Calculated properties

| compound | symmetry | functional | result |
|---|---|---|---|
| TaNb2Mo3 | P4/mmm, tetragonal | r²SCAN | states at Fermi level with spin-orbit coupling 0.56 per eV per atom |
| Pd2Cu2Au | C2/m, monoclinic | r²SCAN | states at Fermi level with spin-orbit coupling 0.31 per eV per atom |
| Hf4CO | I4_1md, tetragonal | r²SCAN | states at Fermi level with spin-orbit coupling 0.29 per eV per atom; cohesive energy with spin-orbit coupling 7.05 eV/atom |
| La2IrAgAl | P21/m | r²SCAN | states at Fermi level with spin-orbit coupling 0.71 per eV per atom |
| Y2MnIr3Si4 | P-4m2 | r²SCAN | states at Fermi level with spin-orbit coupling 0.52 per eV per atom; cohesive energy with spin-orbit coupling 5.92 eV/atom |
| Cu6Au8Ga | R-3, rhombohedral | r²SCAN | states at Fermi level with spin-orbit coupling 0.29 per eV per atom |
| Zr6TaRh5 | Immm | r²SCAN | states at Fermi level with spin-orbit coupling 0.76 per eV per atom; cohesive energy with spin-orbit coupling 6.26 eV/atom |
| Y3Mg3Ir2Ag | P-62m, hexagonal | r²SCAN | states at Fermi level with spin-orbit coupling 0.62 per eV per atom |
| V7Ir6 | R-3m | r²SCAN | states at Fermi level with spin-orbit coupling 0.75 per eV per atom; cohesive energy with spin-orbit coupling 5.79 eV/atom |
| TaFe2B2 | P21/m | r²SCAN | states at Fermi level with spin-orbit coupling 0.45 per eV per atom; cohesive energy with spin-orbit coupling 6.17 eV/atom |
| LaAu4Zn9 | I4/mcm, tetragonal | r²SCAN | states at Fermi level with spin-orbit coupling 0.34 per eV per atom |
| Ti3IrN | Cmcm, orthorhombic | r²SCAN | states at Fermi level with spin-orbit coupling 0.35 per eV per atom; cohesive energy with spin-orbit coupling 6.32 eV/atom |